* VTiTa2C4 in C2/m, No. 12: GGA-PBEsol shortest Ta nearest-neighbour distance 2.187 Å, maximum first-shell bond length around tantalum 2.203 Å
* Mo2W2Ta in Cm, No. 8: GGA-PBEsol shortest Ta nearest-neighbour distance 2.750 Å, maximum first-shell bond length around tantalum 2.771 Å
* NbTaTe5 in Pm, No. 6: GGA-PBE shortest Ta nearest-neighbour distance 2.647 Å, maximum first-shell bond length around tantalum 2.837 Å